Simulation summary

Calculations on In3GaSe4 [P3m1] with r2SCAN+D3(BJ) yield a VRH shear modulus G of 16.11 GPa, a VRH Young's modulus of 40.47 GPa, a stiffness matrix element C11 of 76.29 GPa, a stiffness matrix element C12 of 24.57 GPa and a stiffness matrix element C13 of 11.07 GPa.
Calculations on In<sub>3</sub>PAs<sub>2</sub> [Imm2, #44] with GFN1-xTB (tight binding) yield a VRH shear modulus G of 17.43 GPa, a VRH Young's modulus of 47.50 GPa, a Voigt-Reuss-Hill Poisson ratio ν<sub>VRH</sub> of 0.362, a Vickers hardness H<sub>V</sub> from an empirical formula of 2.633 GPa, a longitudinal sound velocity v<sub>l</sub> (polycrystalline) of 3.908 km s⁻¹ and a polycrystalline shear wave velocity of 1.816 km s⁻¹.
Calculations on Cd<sub>2</sub>Sc<sub>2</sub>CP<sub>2</sub> [P-6m2, #187] with PET-OMAD-S (machine-learned potential) yield a VRH shear modulus G of 40.71 GPa, a VRH Young's modulus of 106.5 GPa, a stiffness matrix element C11 of 138.2 GPa, a stiffness matrix element C12 of 80.74 GPa, a stiffness matrix element C13 of 45.30 GPa and a stiffness matrix element C33 of 216.7 GPa.
Calculations on Al<sub>4</sub>P<sub>3</sub>Bi [Amm2, #38] with PET-OMAD-S (machine-learned potential) yield a VRH shear modulus G of 31.61 GPa, a VRH Young's modulus of 82.02 GPa, a Voigt-Reuss-Hill Poisson ratio ν<sub>VRH</sub> of 0.297, a longitudinal sound velocity v<sub>l</sub> (polycrystalline) of 5.419 km s⁻¹, a polycrystalline shear wave velocity of 2.910 km s⁻¹ and a Debye characteristic temperature from elastic data of 341.2 K.